DFT results

Q: What does scalar-relativistic LDA give for the barium–iridium neutral-atom pair in isolation (lowest state found, impact parameter b = 0, vs. Ecm) (remark: not checked against measurements)?
A: The distance of closest approach at 300 eV is 1.016 Å, the distance of closest approach at 1000 eV is 0.768 Å and the distance of closest approach at 3000 eV is 0.567 Å.

Q: What does scalar-relativistic Hartree-Fock give for an isolated pair of neutral Rb and Sr atoms (lowest electronic state found, head-on collision, by centre-of-mass energy) (remark: not checked against measurements)?
A: The distance of closest approach at 1 eV is 3.309 Å, the distance of closest approach at 3 eV is 2.583 Å, the distance of closest approach at 10 eV is 2.007 Å, the distance of closest approach at 30 eV is 1.605 Å, the distance of closest approach at 100 eV is 1.216 Å and the distance of closest approach at 300 eV is 0.905 Å.

Task: estimate the scalar-relativistic ωB97M-V result for the hafnium–gold neutral-atom pair in isolation (lowest state found, impact parameter b = 0, vs. Ecm) (remark: not checked against measurements).
Answer: distance of closest approach at 300 eV 0.999 Å, distance of closest approach at 1000 eV 0.767 Å and distance of closest approach at 3000 eV 0.582 Å

Q: What does scalar-relativistic PBE0 give for the boron–osmium neutral-atom pair in isolation (lowest state found, impact parameter b = 0, vs. Ecm) (remark: not checked against measurements; lacks spin-orbit coupling, which matters here)?
A: The distance of closest approach at 1 eV is 1.356 Å, the distance of closest approach at 3 eV is 1.307 Å, the distance of closest approach at 10 eV is 1.196 Å, the distance of closest approach at 30 eV is 1.038 Å, the distance of closest approach at 100 eV is 0.818 Å and the distance of closest approach at 300 eV is 0.616 Å.

Q: What does scalar-relativistic r2SCAN give for the magnesium–manganese neutral-atom pair in isolation (lowest state found, impact parameter b = 0, vs. Ecm) (remark: not checked against measurements)?
A: The distance of closest approach at 1 eV is 2.151 Å, the distance of closest approach at 3 eV is 1.849 Å, the distance of closest approach at 10 eV is 1.456 Å, the distance of closest approach at 30 eV is 1.166 Å, the distance of closest approach at 100 eV is 0.890 Å and the distance of closest approach at 300 eV is 0.637 Å.

Q: What does scalar-relativistic MP2 give for the niobium–silver neutral-atom pair in isolation (lowest state found, impact parameter b = 0, vs. Ecm) (remark: not checked against measurements)?
A: The distance of closest approach at 1000 eV is 0.690 Å and the distance of closest approach at 3000 eV is 0.4879 Å.

Q: What does scalar-relativistic ωB97M-V give for an isolated neutral Mo–Mo atom pair (lowest state found, impact parameter b = 0, vs. Ecm) (remark: not checked against measurements)?
A: The distance of closest approach at 1000 eV is 0.670 Å and the distance of closest approach at 3000 eV is 0.4755 Å.

Task: estimate the scalar-relativistic MP2 result for the potassium–ruthenium neutral-atom pair in isolation (lowest state found, impact parameter b = 0, vs. Ecm) (remark: not checked against measurements).
Answer: distance of closest approach at 10 eV 1.520 Å, distance of closest approach at 30 eV 1.295 Å, distance of closest approach at 100 eV 1.026 Å, distance of closest approach at 300 eV 0.803 Å, distance of closest approach at 1000 eV 0.571 Å and distance of closest approach at 3000 eV 0.3906 Å

Q: What does scalar-relativistic Hartree-Fock give for the oxygen–rhodium neutral-atom pair in isolation (lowest state found, impact parameter b = 0, vs. Ecm) (remark: not checked against measurements)?
A: The distance of closest approach at 3 eV is 1.409 Å, the distance of closest approach at 10 eV is 1.241 Å, the distance of closest approach at 30 eV is 1.055 Å, the distance of closest approach at 100 eV is 0.830 Å, the distance of closest approach at 300 eV is 0.643 Å and the distance of closest approach at 1000 eV is 0.4468 Å.

Task: estimate the scalar-relativistic Hartree-Fock result for an isolated pair of neutral N and W atoms (lowest electronic state found, head-on collision, by centre-of-mass energy) (remark: not checked against measurements; lacks spin-orbit coupling, which matters here).
Answer: distance of closest approach at 1 eV 1.428 Å, distance of closest approach at 3 eV 1.367 Å, distance of closest approach at 10 eV 1.232 Å, distance of closest approach at 30 eV 1.066 Å and distance of closest approach at 100 eV 0.857 Å

Task: estimate the scalar-relativistic PBE0 result for the neon–tungsten neutral-atom pair in isolation (lowest state found, impact parameter b = 0, vs. Ecm) (remark: not checked against measurements).
Answer: distance of closest approach at 1000 eV 0.512 Å and distance of closest approach at 3000 eV 0.3505 Å

Q: What does scalar-relativistic Hartree-Fock give for the beryllium–fluorine neutral-atom pair in isolation (lowest state found, impact parameter b = 0, vs. Ecm) (remark: not checked against measurements)?
A: The distance of closest approach at 1 eV is 0.984 Å, the distance of closest approach at 3 eV is 0.947 Å, the distance of closest approach at 10 eV is 0.860 Å, the distance of closest approach at 30 eV is 0.731 Å, the distance of closest approach at 100 eV is 0.541 Å and the distance of closest approach at 300 eV is 0.3346 Å.

Task: estimate the scalar-relativistic ωB97M-V result for the germanium–osmium neutral-atom pair in isolation (lowest state found, impact parameter b = 0, vs. Ecm) (remark: not checked against measurements).
Answer: distance of closest approach at 300 eV 0.895 Å, distance of closest approach at 1000 eV 0.668 Å and distance of closest approach at 3000 eV 0.4942 Å

Q: What does scalar-relativistic Hartree-Fock give for an isolated pair of neutral Ga and Kr atoms (lowest electronic state found, head-on collision, by centre-of-mass energy) (remark: not checked against measurements)?
A: The distance of closest approach at 1000 eV is 0.603 Å and the distance of closest approach at 3000 eV is 0.4191 Å.

Q: What does scalar-relativistic MP2 give for the boron–aluminum neutral-atom pair in isolation (lowest state found, impact parameter b = 0, vs. Ecm) (remark: not checked against measurements)?
A: The distance of closest approach at 1 eV is 1.542 Å, the distance of closest approach at 3 eV is 1.439 Å, the distance of closest approach at 10 eV is 1.231 Å, the distance of closest approach at 30 eV is 0.939 Å, the distance of closest approach at 100 eV is 0.640 Å and the distance of closest approach at 300 eV is 0.4398 Å.

Q: What does scalar-relativistic PBE0 give for the helium–yttrium neutral-atom pair in isolation (lowest state found, impact parameter b = 0, vs. Ecm) (remark: not checked against measurements)?
A: The distance of closest approach at 1000 eV is 0.2525 Å and the distance of closest approach at 3000 eV is 0.143 Å.

Task: estimate the scalar-relativistic ωB97M-V result for the chromium–tantalum neutral-atom pair in isolation (lowest state found, impact parameter b = 0, vs. Ecm) (remark: not checked against measurements).
Answer: distance of closest approach at 300 eV 0.834 Å, distance of closest approach at 1000 eV 0.627 Å and distance of closest approach at 3000 eV 0.452 Å

Task: estimate the scalar-relativistic Hartree-Fock result for the oxygen–tungsten neutral-atom pair in isolation (lowest state found, impact parameter b = 0, vs. Ecm) (remark: not checked against measurements; lacks spin-orbit coupling, which matters here).
Answer: distance of closest approach at 1 eV 1.403 Å, distance of closest approach at 3 eV 1.349 Å, distance of closest approach at 10 eV 1.236 Å, distance of closest approach at 30 eV 1.079 Å and distance of closest approach at 100 eV 0.870 Å

Task: estimate the scalar-relativistic Hartree-Fock result for the sodium–zinc neutral-atom pair in isolation (lowest state found, impact parameter b = 0, vs. Ecm) (remark: not checked against measurements).
Answer: distance of closest approach at 1000 eV 0.4329 Å and distance of closest approach at 3000 eV 0.2852 Å

Q: What does scalar-relativistic r2SCAN give for an isolated pair of neutral P and La atoms (lowest electronic state found, head-on collision, by centre-of-mass energy) (remark: not checked against measurements; r2SCAN's free La atom has a configuration that isn't the lowest in CCSD(T))?
A: The distance of closest approach at 1 eV is 1.828 Å, the distance of closest approach at 3 eV is 1.761 Å, the distance of closest approach at 10 eV is 1.611 Å, the distance of closest approach at 30 eV is 1.397 Å and the distance of closest approach at 100 eV is 1.113 Å.

Task: estimate the scalar-relativistic PBE0 result for the calcium–niobium neutral-atom pair in isolation (lowest state found, impact parameter b = 0, vs. Ecm) (remark: not checked against measurements).
Answer: distance of closest approach at 1000 eV 0.567 Å and distance of closest approach at 3000 eV 0.3883 Å

Q: What does scalar-relativistic LDA give for the krypton–strontium neutral-atom pair in isolation (lowest state found, impact parameter b = 0, vs. Ecm) (remark: not checked against measurements)?
A: The distance of closest approach at 1000 eV is 0.628 Å and the distance of closest approach at 3000 eV is 0.4461 Å.

Task: estimate the scalar-relativistic Hartree-Fock result for the aluminum–iodine neutral-atom pair in isolation (lowest state found, impact parameter b = 0, vs. Ecm) (remark: not checked against measurements).
Answer: distance of closest approach at 1 eV 1.933 Å, distance of closest approach at 3 eV 1.841 Å, distance of closest approach at 10 eV 1.649 Å, distance of closest approach at 30 eV 1.391 Å, distance of closest approach at 100 eV 1.058 Å and distance of closest approach at 300 eV 0.799 Å

Q: What does scalar-relativistic MP2 give for the potassium–cadmium neutral-atom pair in isolation (lowest state found, impact parameter b = 0, vs. Ecm) (remark: not checked against measurements)?
A: The distance of closest approach at 1 eV is 2.569 Å, the distance of closest approach at 3 eV is 2.183 Å, the distance of closest approach at 10 eV is 1.752 Å, the distance of closest approach at 30 eV is 1.410 Å, the distance of closest approach at 100 eV is 1.081 Å and the distance of closest approach at 300 eV is 0.823 Å.

Q: What does scalar-relativistic MP2 give for an isolated pair of neutral K and Ta atoms (lowest electronic state found, head-on collision, by centre-of-mass energy) (remark: not checked against measurements; lacks spin-orbit coupling, which matters here)?
A: The distance of closest approach at 10 eV is 1.661 Å, the distance of closest approach at 30 eV is 1.381 Å and the distance of closest approach at 100 eV is 1.081 Å.

Task: estimate the scalar-relativistic MP2 result for the nitrogen–gallium neutral-atom pair in isolation (lowest state found, impact parameter b = 0, vs. Ecm) (remark: not checked against measurements).
Answer: distance of closest approach at 1 eV 1.445 Å, distance of closest approach at 3 eV 1.324 Å, distance of closest approach at 10 eV 1.174 Å, distance of closest approach at 30 eV 0.994 Å, distance of closest approach at 100 eV 0.758 Å and distance of closest approach at 300 eV 0.557 Å

Task: estimate the scalar-relativistic CCSD(T) result for the nickel–tantalum neutral-atom pair in isolation (lowest state found, impact parameter b = 0, vs. Ecm) (remark: not checked against measurements; lacks spin-orbit coupling, which matters here).
Answer: distance of closest approach at 1 eV 1.687 Å, distance of closest approach at 3 eV 1.615 Å and distance of closest approach at 10 eV 1.456 Å

Q: What does scalar-relativistic LDA give for an isolated pair of neutral H and Cd atoms (lowest electronic state found, head-on collision, by centre-of-mass energy) (remark: not checked against measurements)?
A: The distance of closest approach at 1000 eV is 0.1969 Å and the distance of closest approach at 3000 eV is 0.1056 Å.

Q: What does scalar-relativistic CCSD(T) give for the iron–lead neutral-atom pair in isolation (lowest state found, impact parameter b = 0, vs. Ecm) (remark: not checked against measurements; lacks spin-orbit coupling, which matters here)?
A: The distance of closest approach at 1 eV is 2.020 Å, the distance of closest approach at 3 eV is 1.897 Å and the distance of closest approach at 100 eV is 1.155 Å.

Task: estimate the scalar-relativistic PBE0 result for the krypton–xenon neutral-atom pair in isolation (lowest state found, impact parameter b = 0, vs. Ecm) (remark: the same calculation in r2SCAN missed its lab check on noble gases' repulsion below 80 eV).
Answer: distance of closest approach at 1000 eV 0.696 Å and distance of closest approach at 3000 eV 0.4875 Å

Q: What does scalar-relativistic r2SCAN give for the argon–nickel neutral-atom pair in isolation (lowest state found, impact parameter b = 0, vs. Ecm) (remark: not checked against measurements)?
A: The distance of closest approach at 1000 eV is 0.4945 Å and the distance of closest approach at 3000 eV is 0.3298 Å.

Q: What does scalar-relativistic PBE0 give for the vanadium–iron neutral-atom pair in isolation (lowest state found, impact parameter b = 0, vs. Ecm) (remark: not checked against measurements)?
A: The distance of closest approach at 1 eV is 1.492 Å, the distance of closest approach at 3 eV is 1.386 Å, the distance of closest approach at 10 eV is 1.243 Å, the distance of closest approach at 30 eV is 1.084 Å, the distance of closest approach at 100 eV is 0.876 Å and the distance of closest approach at 300 eV is 0.688 Å.